LC-ωPBE-D3(BJ)/SMD//B3LYP-D4 gives the aqueous-phase silicon–carbon bond oxidation of Si(OSiH3)3-CH3 (a model cluster for a low-dielectric-constant organosilicate) with H2O2 as the oxidant (1 M etchant, +3 explicit H2O, multi-step oxidation) (remark: this method missed its lab check) a Gibbs free energy barrier at 25 °C (largest rise from the reactants or any preceding minimum) of 203.4 kJ mol⁻¹ and a per-bond log10 TST rate (rate in s⁻¹) for 1 M etchant at T = 25 °C of -22.8. PBE0-D3(BJ)/SMD//B3LYP-D4 predicts that the splitting of Si(OH)3-OH at its Si-O bond by HCl with water as the solvent (associative route in 1 M pre-associated etchant with 3 extra explicit solvent waters) (remark: this method missed its lab check) has a Gibbs free energy barrier at 25 °C (largest rise from the reactants or any preceding minimum) of 78.8 kJ mol⁻¹ and a common logarithm of the transition-state theory (TST) rate per bond per second with 1 molar pre-associated etchant at 25 °C of -1.0. PBE0-D3(BJ)/SMD//B3LYP-D4 gives the aqueous oxidation of the Si-Si bond of Si(SiH3)(CH3)(OH)-SiH3 (a cluster model of silicon with carbon) by peracetic acid (pathway other than the lowest located, oxidation via two or more elementary steps, 3 additional waters treated explicitly, 1 molar etchant) (remark: this method missed its lab check) a Gibbs free energy barrier at 25 °C (largest rise from the reactants or any preceding minimum) of 100.7 kJ mol⁻¹. LC-ωPBE-D3(BJ)/SMD//B3LYP-D4 gives aqueous-phase oxidation by peroxyacetic acid of the Si-Si bond in silicon modeled as a SiH2(OH)-SiH(SiH3)2 cluster (1 M etchant, +3 explicit H2O, multi-step oxidation) (remark: this method missed its lab check) a Gibbs free energy barrier at 25 °C (largest rise from the reactants or any preceding minimum) of 99.8 kJ mol⁻¹ and a per-bond log10 TST rate (rate in s⁻¹) for 1 M etchant at T = 25 °C of -4.7. LC-ωPBE-D3(BJ)/SMD//B3LYP-D4 predicts that the aqueous cleavage of the Sn-O bond of Sn(OH)3-OZn(OH)(H2O)2 (a cluster model of an oxide of In, Ga, Zn or Sn, such as IGZO or ITO) by OH⁻ (1 M etchant, +3 explicit H2O, hydrolytic cleavage) (remark: this method missed its lab check; the metal has fewer neighbors than in many solids, so may react far more easily than its film; the metal may hold too few waters; ωB97M-V's barriers on metals are below measured ones; forms with a further bridge, which can be much lower, were left out) has a Gibbs free energy barrier at 25 °C (largest rise from the reactants or any preceding minimum) of 54.5 kJ mol⁻¹ and a per-bond log10 TST rate (rate in s⁻¹) for 1 M etchant at T = 25 °C of 3.2. r2SCAN-D4/SMD//B3LYP-D4 gives the aqueous reaction between the HF2⁻ anion and SiF3-H that breaks the Si–H bond (microsolvated by 3 extra waters, 1 mol/L etchant, associative route) (remark: this method missed its lab check; rough, as its top isn't a saddle) a Gibbs free energy barrier at 25 °C (largest rise from the reactants or any preceding minimum) of 26.4 kJ mol⁻¹ and a per-bond log10 TST rate (rate in s⁻¹) for 1 M etchant at T = 25 °C of 8.2. ωB97M-V/SMD//B3LYP-D4 predicts that the aqueous cleavage of the Ge-Si bond of Ge(OSiH3)(SiH3)2-SiH3 (a cluster model of SiGe under its native oxide) by water (3 further explicit waters, in pure water, direct path with no adduct) (remark: this method missed its lab check; ωB97M-V's barriers for Ge and SiGe are far above those from measured etch rates) has a Gibbs free energy barrier at 25 °C (largest rise from the reactants or any preceding minimum) of 165.1 kJ mol⁻¹ and a log10 of the pseudo-first-order Eyring rate constant per bond in s⁻¹ at 25 °C in pure water of -16.1. ωB97M-V/SMD//B3LYP-D4 predicts that F⁻-promoted hydrolytic cleavage of the Si–N bond of Si(NHSiH3)2(OH)-NHSiH3 (a cluster representing silicon nitride) in water (microsolvated by 3 extra waters, 1 mol/L etchant, associative route) (remark: this method missed its lab check; ωB97M-V's Si-N barriers are far below those from measured etch rates) has a Gibbs free energy barrier at 25 °C (largest rise from the reactants or any preceding minimum) of 90.1 kJ mol⁻¹, a per-bond log10 TST rate (rate in s⁻¹) for 1 M etchant at T = 25 °C of -3.0 and a base-10 logarithm of the second-order rate constant per bond in L/(mol·s) from the Eyring equation at 25 °C and infinite dilution of -3.0. ωB97M-V/SMD//B3LYP-D4 predicts that hydrolytic Si–N scission by liquid H2O in a Si(NH2)3-NHSi(NH2)3 cluster representing silicon nitride (+3 explicit H2O, pure H2O, associative) (remark: this method missed its lab check; ωB97M-V's Si-N barriers are far below those from measured etch rates) has a Gibbs free energy barrier at 25 °C (largest rise from the reactants or any preceding minimum) of 72.1 kJ mol⁻¹ and a log10 of the pseudo-first-order Eyring rate constant per bond in s⁻¹ at 25 °C in pure water of 0.2. ωB97M-V/SMD//B3LYP-D4 gives the aqueous cleavage of the Si-O bond of Si(CH3)(OH)2-OSiH3 (a cluster model of a low-k organosilicate) by H3PO4 with H3O⁺ (3 further explicit waters, etchant at 1 mol/L, its parts already together, an alternative to the lowest path found, direct path with no adduct) (remark: this method missed its lab check) a Gibbs free energy barrier at 25 °C (largest rise from the reactants or any preceding minimum) of 75.6 kJ mol⁻¹. LC-ωPBE-D3(BJ)/SMD//B3LYP-D4 gives the aqueous cleavage of the Al-Sb bond of Al(OH)2(H2O)-SbH2 (a cluster model of AlSb) by HF (3 further explicit waters, etchant at 1 mol/L, a path on which the metal first binds the new group) (remark: this method missed its lab check; the metal has fewer neighbors than in many solids, so may react far more easily than its film; the metal may hold too few waters; ωB97M-V's barriers on metals are below measured ones) a Gibbs free energy barrier at 25 °C (largest rise from the reactants or any preceding minimum) of 35.2 kJ mol⁻¹ and a per-bond log10 TST rate (rate in s⁻¹) for 1 M etchant at T = 25 °C of 6.6. r2SCAN-D4/SMD//B3LYP-D4 predicts that the Si(SiH3)(SnH3)(OH)-SiH3/H2O etch reaction (SiGeSn cluster model, Si-Si bond breaking, aqueous) (model with 3 extra explicit waters, reacting directly in pure water without forming an adduct) (remark: this method missed its lab check) has a Gibbs free energy barrier at 25 °C (largest rise from the reactants or any preceding minimum) of 113.5 kJ mol⁻¹ and a log10 of the pseudo-first-order Eyring rate constant per bond in s⁻¹ at 25 °C in pure water of -7.1. LC-ωPBE-D3(BJ)/SMD//B3LYP-D4 gives the aqueous cleavage of the Ga-O bond of GaF2(H2O)-OGa(OH)2(H2O) (a cluster model of Ga2O3) by HF with H3O⁺ (3 further explicit waters, etchant at 1 mol/L, its parts already together, a path on which the metal first binds the new group) (remark: this method missed its lab check; the metal has fewer neighbors than in many solids, so may react far more easily than its film; the metal may hold too few waters; ωB97M-V's barriers on metals are below measured ones; forms with a further bridge, which can be much lower, were left out) a Gibbs free energy barrier at 25 °C (largest rise from the reactants or any preceding minimum) of 34.5 kJ mol⁻¹ and a common logarithm of the transition-state theory (TST) rate per bond per second with 1 molar pre-associated etchant at 25 °C of 6.8. DLPNO-CCSD(T)/CBS//B3LYP-D4 plus ωB97M-V/SMD solvation gives H3O⁺ attack on Si(SiH3)F2-SiH3 (a molecular model of silicon) in water with hydrolysis of the Si–Si bond (3 added explicit waters, c(etchant) = 1 mol/L, associative path instead of the lowest path located) (remark: this method missed its lab check; probably too high, as the hydronium must stay beside the bond) a Gibbs free energy barrier at 25 °C (largest rise from the reactants or any preceding minimum) of 169.1 kJ mol⁻¹. LC-ωPBE-D3(BJ)/SMD//B3LYP-D4 gives Ge–H bond scission by HF(aq) in the GeH(SiH3)(OH)–H cluster model of SiGe (plus 3 explicit H2O, etchant conc. 1 M, proceeding directly with no adduct on a path other than the lowest found) (remark: this method missed its lab check; ωB97M-V's barriers for Ge and SiGe are far above those from measured etch rates) a Gibbs free energy barrier at 25 °C (largest rise from the reactants or any preceding minimum) of 134.1 kJ mol⁻¹. ωB97M-V/SMD//B3LYP-D4 gives Si-Ge bond oxidation by H2O2(aq) (SiGe under native oxide, cluster model Si(OSiH3)3-GeH3) (3 further explicit waters, etchant at 1 mol/L, a second alternative to the lowest path found, one-step oxidation) (remark: this method missed its lab check; ωB97M-V's barriers for Ge and SiGe are far above those from measured etch rates) a Gibbs free energy barrier at 25 °C (largest rise from the reactants or any preceding minimum) of 117.3 kJ mol⁻¹. LC-ωPBE-D3(BJ)/SMD//B3LYP-D4 predicts that the Si–O cleavage reaction Si(OH)3–OHf(OH)3 + F⁻ in water (hafnium silicate cluster model) (3 added explicit waters, c(etchant) = 1 mol/L, associative path instead of the lowest path located) (remark: this method missed its lab check; the metal has fewer neighbors than in many solids, so may react far more easily than its film; the metal may hold too few waters; forms with a further bridge, which can be much lower, were left out) has a Gibbs free energy barrier at 25 °C (largest rise from the reactants or any preceding minimum) of 59.6 kJ mol⁻¹. LC-ωPBE-D3(BJ)/SMD//B3LYP-D4 predicts that aqueous-phase oxidation by peroxyacetic acid of the Si-Si bond in silicon modeled as a SiH2(OH)-SiH2SiH3 cluster (1 M etchant, +3 explicit H2O, multi-step oxidation) (remark: this method missed its lab check) has a Gibbs free energy barrier at 25 °C (largest rise from the reactants or any preceding minimum) of 103.4 kJ mol⁻¹ and a per-bond log10 TST rate (rate in s⁻¹) for 1 M etchant at T = 25 °C of -5.3. ωB97M-V/C-PCM//B3LYP-D4 predicts that Si nitride Si-N bond cleavage by F⁻ (Si(NH2)2(OH)-N(SiH3)2 cluster, water as solvent) (microsolvated by 3 extra waters, 1 mol/L etchant, associative route) (remark: this method missed its lab check; ωB97M-V's Si-N barriers are far below those from measured etch rates) has a Gibbs free energy barrier at 25 °C (largest rise from the reactants or any preceding minimum) of 83.0 kJ mol⁻¹ and a per-bond log10 TST rate (rate in s⁻¹) for 1 M etchant at T = 25 °C of -1.7. LC-ωPBE-D3(BJ)/SMD//B3LYP-D4 gives the aqueous cleavage of the Si-C bond of SiF-CH2 at a corner of the cage Si4(CH2)6, whose other corners bear H (a cluster model of SiC) by water (3 further explicit waters, in pure water, an alternative to the lowest path found, associative path) (remark: this method missed its lab check) a Gibbs free energy barrier at 25 °C (largest rise from the reactants or any preceding minimum) of 203.4 kJ mol⁻¹. ωB97M-V/SMD//B3LYP-D4 gives aqueous Ga-P scission with OH⁻ as the etching species (Ga(OH)2(H2O)-PH2 cluster for GaP) (1 M etchant, +4 explicit H2O, hydrolytic cleavage) (remark: this method missed its lab check; the vibrations don't confirm a saddle; the metal has fewer neighbors than in many solids, so may react far more easily than its film; the metal may hold too few waters; ωB97M-V's barriers on metals are below measured ones) a Gibbs free energy barrier at 25 °C (largest rise from the reactants or any preceding minimum) of 91.2 kJ mol⁻¹ and a per-bond log10 TST rate (rate in s⁻¹) for 1 M etchant at T = 25 °C of -3.2. ωB97M-V/C-PCM//B3LYP-D4 gives the H3PO4-aided reaction of Si(NHSiH3)(OH)2-NHSiH3 (SiN cluster model) with liquid water to break the Si-N bond (microsolvated by 3 extra waters, 1 mol/L etchant, associative route) (remark: this method missed its lab check; ωB97M-V's Si-N barriers are far below those from measured etch rates) a ΔG‡(25 °C, largest rise from reactants or any earlier minimum, incl. off-path) of 55.9 kJ mol⁻¹ and a per-bond log10 TST rate (rate in s⁻¹) for 1 M etchant at T = 25 °C of 3.0. r2SCAN-D4/SMD//B3LYP-D4 predicts that HF-induced Si–C bond scission in Si(OH)3–CH3 (low-k OSG cluster model) in water (3 further explicit waters, etchant at 1 mol/L, a second alternative to the lowest path found, dissociative path) (remark: this method missed its lab check; rough, as a constrained structure stands in for a saddle) has a Gibbs free energy barrier at 25 °C (largest rise from the reactants or any preceding minimum) of 159.9 kJ mol⁻¹. r2SCAN-D4/SMD//B3LYP-D4 predicts that the aqueous cleavage of the Sb-O bond of Sb(OH)2-OSb(OH)2 (a cluster model of the native oxide of a III-V compound of Sb) by HF (3 added explicit waters, c(etchant) = 1 mol/L, associative path instead of the lowest path located) (remark: this method missed its lab check; rough, as a constrained structure stands in for a saddle) has a Gibbs free energy barrier at 25 °C (largest rise from the reactants or any preceding minimum) of 36.1 kJ mol⁻¹. ωB97M-V/C-PCM//B3LYP-D4 predicts that the aqueous-phase peroxyacetic acid oxidation of the Ge-H bond in a GeH(SiH3)(OH)-H cluster representing SiGe (single-step oxidation in 1 M etchant, 3 extra water molecules treated explicitly) (remark: this method missed its lab check; B3LYP-D4 and ωB97M-V disagree, so the saddle may be misplaced; probably too high, as this functional overestimates saddles with a long O-O bond; ωB97M-V's barriers for Ge and SiGe are far above those from measured etch rates) has a Gibbs free energy barrier at 25 °C (largest rise from the reactants or any preceding minimum) of 128.3 kJ mol⁻¹ and a per-bond log10 TST rate (rate in s⁻¹) for 1 M etchant at T = 25 °C of -9.7. LC-ωPBE-D3(BJ)/SMD//B3LYP-D4 gives Si-H bond cleavage in Si(GeH3)(SiH3)2-H (SiGe cluster model) by aqueous OH⁻ (3 added explicit waters, c(etchant) = 1 mol/L, associative path instead of the lowest path located) (remark: this method missed its lab check) a Gibbs free energy barrier at 25 °C (largest rise from the reactants or any preceding minimum) of 89.6 kJ mol⁻¹. LC-ωPBE-D3(BJ)/SMD//B3LYP-D4 gives Si–C bond scission by water in the low-k SiOCH cluster model SiF3–CH3 under aqueous conditions (4 additional explicit water molecules, pure water, associative pathway, not the lowest one found) (remark: this method missed its lab check) a Gibbs free energy barrier at 25 °C (largest rise from the reactants or any preceding minimum) of 153.0 kJ mol⁻¹. r2SCAN-D4/SMD//B3LYP-D4 predicts that the aqueous cleavage of the Hf-O bond of Hf(OH)3-OHf(OH)3 (a cluster model of HfO2) by two HF (3 further explicit waters, etchant at 1 mol/L, its parts already together, a path on which the metal first binds the new group) (remark: this method missed its lab check; the metal has fewer neighbors than in many solids, so may react far more easily than its film; the metal may hold too few waters; ωB97M-V's barriers on metals are below measured ones; forms with a further bridge, which can be much lower, were left out) has a Gibbs free energy barrier at 25 °C (largest rise from the reactants or any preceding minimum) of 53.5 kJ mol⁻¹ and a common logarithm of the transition-state theory (TST) rate per bond per second with 1 molar pre-associated etchant at 25 °C of 3.4. r2SCAN-D4/SMD//B3LYP-D4 predicts that the aqueous cleavage of the Si-Si bond of SiH3-SiH3 (a cluster model of silicon) by F⁻ with NH4⁺ (3 further explicit waters, etchant at 1 mol/L, its parts already together, a second alternative to the lowest path found, associative path) (remark: this method missed its lab check) has a Gibbs free energy barrier at 25 °C (largest rise from the reactants or any preceding minimum) of 94.3 kJ mol⁻¹. ωB97M-V/SMD//B3LYP-D4 predicts that the aqueous cleavage of the Si-N bond of SiF3-NHSiH3 (a cluster model of silicon nitride) by HF (3 further explicit waters, etchant at 1 mol/L, associative path) (remark: this method missed its lab check; ωB97M-V's Si-N barriers are far below those from measured etch rates) has a Gibbs free energy barrier at 25 °C (largest rise from the reactants or any preceding minimum) of 45.7 kJ mol⁻¹ and a per-bond log10 TST rate (rate in s⁻¹) for 1 M etchant at T = 25 °C of 4.8. ωB97M-V/C-PCM//B3LYP-D4 gives the aqueous-phase hydrolysis of the In-Sb linkage by water in the InCl2(H2O)-SbH2 cluster representing InSb (neat H₂O, hydrolytic route, 3 added explicit H₂O) (remark: this method missed its lab check; the metal has fewer neighbors than in many solids, so may react far more easily than its film; the metal may hold too few waters; ωB97M-V's barriers on metals are below measured ones) a Gibbs free energy barrier at 25 °C (largest rise from the reactants or any preceding minimum) of 134.5 kJ mol⁻¹ and a log10 of the pseudo-first-order Eyring rate constant per bond in s⁻¹ at 25 °C in pure water of -10.8. ωB97M-V/SMD//B3LYP-D4 gives the aqueous cleavage of the In-O bond of In(OH)2(H2O)-OSn(OH)3 (a cluster model of an oxide of In, Ga, Zn or Sn, such as IGZO or ITO) by HCl (1 M pre-complexed etchant, +3 explicit H2O, new metal-ligand bond forms first) (remark: this method missed its lab check; the metal has fewer neighbors than in many solids, so may react far more easily than its film; the metal may hold too few waters; ωB97M-V's barriers on metals are below measured ones; forms with a further bridge, which can be much lower, were left out) a Gibbs free energy barrier at 25 °C (largest rise from the reactants or any preceding minimum) of 46.6 kJ mol⁻¹ and a common logarithm of the transition-state theory (TST) rate per bond per second with 1 molar pre-associated etchant at 25 °C of 4.6.